the reaction Pt(CH2CHCH2)2(g) + SiH4(g) → PtSi(s) + 2 CH3CHCH2(g) + H2(g) / optB88-vdW//rev-vdW-DF2 (remark: this method missed its lab check, putting depositions too far uphill) / reaction energy (electronic): -3.32 eV / Δ_rG at 200 °C, p_i = 1 bar for every gas: -3.98 eV / Δ_rG at 300 °C, p_i = 1 bar for every gas: -4.14 eV / Δ_rG at 400 °C, p_i = 1 bar for every gas: -4.30 eV
the reaction Ru(CH2CHCHCH2)(PhEt)(g) + 4 NH3(g) → Ru(s) + PhEt(g) + 4 HCN(g) + 7 H2(g), PhEt: ethylbenzene / optB88-vdW//rev-vdW-DF2 (remark: this method missed its lab check, putting depositions too far uphill) / reaction energy (electronic): 6.78 eV / Δ_rG at 200 °C, p_i = 1 bar for every gas: 0.62 eV / Δ_rG at 300 °C, p_i = 1 bar for every gas: -0.33 eV / Δ_rG at 400 °C, p_i = 1 bar for every gas: -1.30 eV
reaction Ir(EtCp)(cod)(g) + 67/4 O2(g) → Ir(s) + 15 CO2(g) + 7 H2(g) + 7/2 H2O(g), cod: 1,5-cyclooctadiene / RPBE//rev-vdW-DF2 (remark: this method missed its lab check, putting depositions too far uphill) / reaction energy (electronic): -66.48 eV / Δ_rG at 200 °C, p_i = 1 bar for every gas: -71.87 eV / Δ_rG at 300 °C, p_i = 1 bar for every gas: -72.81 eV / Δ_rG at 400 °C, p_i = 1 bar for every gas: -73.78 eV
MoBr4/SiH(CH3)3 process for Mo, MoBr4(g) + 4 SiH(CH3)3(g) → Mo(s) + 4 SiBr(CH3)3(g) + 2 H2(g) / r²SCAN+rVV10//rev-vdW-DF2 (remark: this method missed its lab check, putting depositions too far uphill) / reaction energy (electronic): -2.97 eV / Δ_rG at 200 °C, p_i = 1 bar for every gas: -3.28 eV / Δ_rG at 300 °C, p_i = 1 bar for every gas: -3.33 eV / Δ_rG at 400 °C, p_i = 1 bar for every gas: -3.39 eV
the reaction Rh(hfac)(CO)2(g) + 1/2 BH3(g) → Rh(s) + 1/2 BH2OC(CF3)(CHC(CF3)(O))(g) + 1/2 Hhfac(g) + 2 CO(g), Hhfac: hexafluoroacetylacetone (enol), hfac: hexafluoroacetylacetonate / r²SCAN+rVV10//rev-vdW-DF2 (remark: this method missed its lab check, putting depositions too far uphill) / reaction energy (electronic): 0.50 eV / Δ_rG at 200 °C, p_i = 1 bar for every gas: -0.59 eV / Δ_rG at 300 °C, p_i = 1 bar for every gas: -0.80 eV / Δ_rG at 400 °C, p_i = 1 bar for every gas: -1.01 eV
reaction TaBr5(g) + 9/4 Si2H6(g) → TaSi2(s) + 5/2 SiBr2(g) + 27/4 H2(g) / r²SCAN+rVV10//rev-vdW-DF2 (remark: this method missed its lab check, putting depositions too far uphill) / reaction energy (electronic): 2.20 eV / Δ_rG at 200 °C, p_i = 1 bar for every gas: -1.51 eV / Δ_rG at 300 °C, p_i = 1 bar for every gas: -2.20 eV / Δ_rG at 400 °C, p_i = 1 bar for every gas: -2.90 eV
reaction 16/3 RuAl(s) + [RuCl2(CO)3]2(g) → 2 Al2O3(s) + 22/3 Ru(s) + 6 C(s) + 2/3 [AlCl3]2(g) / optB88-vdW//rev-vdW-DF2 (remark: this method missed its lab check, putting depositions too far uphill) / reaction energy (electronic): -20.83 eV / Δ_rG at 200 °C, p_i = 1 bar for every gas: -19.15 eV / Δ_rG at 300 °C, p_i = 1 bar for every gas: -18.81 eV / Δ_rG at 400 °C, p_i = 1 bar for every gas: -18.45 eV
the reaction Ti(N(CH3)2)3Cp(g) + 4 Al(CH3)3(g) + 9/2 H2(g) → Al3Ti(s) + AlCp(g) + 3 CH3NCH2(g) + 12 CH4(g) / RPBE//rev-vdW-DF2 (remark: this method missed its lab check, putting depositions too far uphill) / reaction energy (electronic): -4.63 eV / Δ_rG at 200 °C, p_i = 1 bar for every gas: -7.37 eV / Δ_rG at 300 °C, p_i = 1 bar for every gas: -8.03 eV / Δ_rG at 400 °C, p_i = 1 bar for every gas: -8.65 eV
2 Ru(CO)5 (g) + 9 SiH2Cl2 (g) → Ru2Si3 (s) + 6 SiHCl3 (g) + 10 CO (g) + 6 H2 (g) / optB88-vdW//rev-vdW-DF2 (remark: this method missed its lab check, putting depositions too far uphill) / reaction energy (electronic): 3.37 eV / Δ_rG at 200 °C, p_i = 1 bar for every gas: -3.68 eV / Δ_rG at 300 °C, p_i = 1 bar for every gas: -5.00 eV / Δ_rG at 400 °C, p_i = 1 bar for every gas: -6.31 eV
reaction Rh(EtCp)(cod)(g) → Rh(s) + 39/4 C(s) + 21/4 CH4(g), cod: 1,5-cyclooctadiene / r²SCAN+rVV10//rev-vdW-DF2 (remark: this method missed its lab check, putting depositions too far uphill) / reaction energy (electronic): -5.55 eV / Δ_rG at 200 °C, p_i = 1 bar for every gas: -8.59 eV / Δ_rG at 300 °C, p_i = 1 bar for every gas: -9.15 eV / Δ_rG at 400 °C, p_i = 1 bar for every gas: -9.69 eV
the reaction Sc(Me-amd)3(g) + 3/2 [AlI3]2(g) + 3 H2(g) → Al3Sc(s) + 3 CH3CHNCH3(g) + 3 HCN(g) + 9 HI(g), Me-amd: N,N'-dimethylacetamidinate / RPBE//rev-vdW-DF2 (remark: this method missed its lab check, putting depositions too far uphill) / reaction energy (electronic): 15.36 eV / Δ_rG at 200 °C, p_i = 1 bar for every gas: 7.61 eV / Δ_rG at 300 °C, p_i = 1 bar for every gas: 6.21 eV / Δ_rG at 400 °C, p_i = 1 bar for every gas: 4.83 eV
reaction Mo((CH3)3CN)2(N(CH3)2)2(g) + 2/3 Si3H8(g) → MoSi2(s) + (CH3)3CNH2(g) + CH3C(CH2)CH3(g) + 2 CH3NCH2(g) + 19/6 H2(g) + 1/2 N2(g) / rev-vdW-DF2 (remark: this method missed its lab check, putting depositions too far uphill) / reaction energy (electronic): 0.51 eV / Δ_rG at 200 °C, p_i = 1 bar for every gas: -3.68 eV / Δ_rG at 300 °C, p_i = 1 bar for every gas: -4.46 eV / Δ_rG at 400 °C, p_i = 1 bar for every gas: -5.23 eV
reaction 12/7 Ni2Si(s) + Ni(CH2CHCH2)2(g) → 1/7 Ni31Si12(s) + 7/2 C(s) + 5/2 CH4(g) / r²SCAN+rVV10//rev-vdW-DF2 (remark: this method missed its lab check, putting depositions too far uphill) / reaction energy (electronic): -4.15 eV / Δ_rG at 200 °C, p_i = 1 bar for every gas: -4.93 eV / Δ_rG at 300 °C, p_i = 1 bar for every gas: -5.08 eV / Δ_rG at 400 °C, p_i = 1 bar for every gas: -5.22 eV
reaction Ir(EtCp)(cod)(g) → Ir(s) + 39/4 C(s) + 21/4 CH4(g), cod: 1,5-cyclooctadiene / optB88-vdW//rev-vdW-DF2 (remark: this method missed its lab check, putting depositions too far uphill) / reaction energy (electronic): -5.98 eV / Δ_rG at 200 °C, p_i = 1 bar for every gas: -9.04 eV / Δ_rG at 300 °C, p_i = 1 bar for every gas: -9.61 eV / Δ_rG at 400 °C, p_i = 1 bar for every gas: -10.15 eV
reaction 25/8 IrSi(s) + IrCl(CO)3(g) → 11/8 Ir3Si(s) + 3/2 SiO2(s) + 3 C(s) + 1/4 SiCl4(g) / r²SCAN+rVV10//rev-vdW-DF2 (remark: this method missed its lab check, putting depositions too far uphill) / reaction energy (electronic): -8.45 eV / Δ_rG at 200 °C, p_i = 1 bar for every gas: -7.01 eV / Δ_rG at 300 °C, p_i = 1 bar for every gas: -6.74 eV / Δ_rG at 400 °C, p_i = 1 bar for every gas: -6.45 eV
reaction Ni(tmeda)Cl2(g) + 2 SiH3CH3(g) → NiSi2(s) + tmeda(g) + C2H2(g) + 4 H2(g) + 2 HCl(g), tmeda: tetramethylethylenediamine / RPBE//rev-vdW-DF2 (remark: this method missed its lab check, putting depositions too far uphill) / reaction energy (electronic): 3.25 eV / Δ_rG at 200 °C, p_i = 1 bar for every gas: -0.38 eV / Δ_rG at 300 °C, p_i = 1 bar for every gas: -1.00 eV / Δ_rG at 400 °C, p_i = 1 bar for every gas: -1.64 eV
the reaction 11/3 WSi2(s) + W(C6H6)2(g) → 22/3 SiC(s) + 14/3 WC(s) + 6 H2(g) / rev-vdW-DF2 (remark: this method missed its lab check, putting depositions too far uphill) / reaction energy (electronic): -5.95 eV / Δ_rG at 200 °C, p_i = 1 bar for every gas: -9.61 eV / Δ_rG at 300 °C, p_i = 1 bar for every gas: -10.09 eV / Δ_rG at 400 °C, p_i = 1 bar for every gas: -10.57 eV
reaction 2 Co(EtCp)2(g) + 9 Al(CH3)3(g) + 47/2 H2(g) → Co2Al9(s) + 14 C2H4(g) + 27 CH4(g) / r²SCAN+rVV10//rev-vdW-DF2 (remark: this method missed its lab check, putting depositions too far uphill) / reaction energy (electronic): -18.72 eV / Δ_rG at 200 °C, p_i = 1 bar for every gas: -18.64 eV / Δ_rG at 300 °C, p_i = 1 bar for every gas: -19.31 eV / Δ_rG at 400 °C, p_i = 1 bar for every gas: -19.84 eV
reaction Ru(acac)3(g) + 1/3 Si3H8(g) → RuSi(s) + 17/6 CH3CHO(g) + 37/12 C2H4(g) + 19/6 CO(g), acac: acetylacetonate / RPBE//rev-vdW-DF2 (remark: this method missed its lab check, putting depositions too far uphill) / reaction energy (electronic): 2.50 eV / Δ_rG at 200 °C, p_i = 1 bar for every gas: -4.00 eV / Δ_rG at 300 °C, p_i = 1 bar for every gas: -5.24 eV / Δ_rG at 400 °C, p_i = 1 bar for every gas: -6.47 eV
the reaction 3 AlH3(N(CH3)3)(g) + Ni(CO)4(g) → NiAl3(s) + 3 N(CH3)3(g) + 4 CO(g) + 9/2 H2(g) / RPBE//rev-vdW-DF2 (remark: this method missed its lab check, putting depositions too far uphill) / reaction energy (electronic): 0.45 eV / Δ_rG at 200 °C, p_i = 1 bar for every gas: -4.37 eV / Δ_rG at 300 °C, p_i = 1 bar for every gas: -5.30 eV / Δ_rG at 400 °C, p_i = 1 bar for every gas: -6.22 eV
reaction 2 PtCl2(CO)2(g) + 4 Si2Cl6(g) → Pt2Si(s) + 7 SiCl4(g) + 4 CO(g) / optB88-vdW//rev-vdW-DF2 (remark: this method missed its lab check, putting depositions too far uphill) / reaction energy (electronic): -2.94 eV / Δ_rG at 200 °C, p_i = 1 bar for every gas: -6.08 eV / Δ_rG at 300 °C, p_i = 1 bar for every gas: -6.66 eV / Δ_rG at 400 °C, p_i = 1 bar for every gas: -7.22 eV
reaction 10/3 Al3Ti(s) + TiF4(g) → 13/3 TiAl2(s) + 4/3 AlF3(s) / optB88-vdW//rev-vdW-DF2 (remark: this method missed its lab check, putting depositions too far uphill) / reaction energy (electronic): -3.87 eV / Δ_rG at 200 °C, p_i = 1 bar for every gas: -2.68 eV / Δ_rG at 300 °C, p_i = 1 bar for every gas: -2.45 eV / Δ_rG at 400 °C, p_i = 1 bar for every gas: -2.23 eV
reaction WOCl4(g) + 10 SiH3Cl(g) → WSi2(s) + 7 SiCl2(g) + SiO(g) + 15 H2(g) / rev-vdW-DF2 (remark: this method missed its lab check, putting depositions too far uphill) / reaction energy (electronic): 7.45 eV / Δ_rG at 200 °C, p_i = 1 bar for every gas: -0.46 eV / Δ_rG at 300 °C, p_i = 1 bar for every gas: -1.92 eV / Δ_rG at 400 °C, p_i = 1 bar for every gas: -3.40 eV
reaction 3 Mo(N(CH3)2)4(g) + SiH3CH3(g) → Mo3Si(s) + 12 CH3NCH2(g) + 7 H2(g) + CH4(g) / rev-vdW-DF2 (remark: this method missed its lab check, putting depositions too far uphill) / reaction energy (electronic): 7.99 eV / Δ_rG at 200 °C, p_i = 1 bar for every gas: -4.96 eV / Δ_rG at 300 °C, p_i = 1 bar for every gas: -7.24 eV / Δ_rG at 400 °C, p_i = 1 bar for every gas: -9.53 eV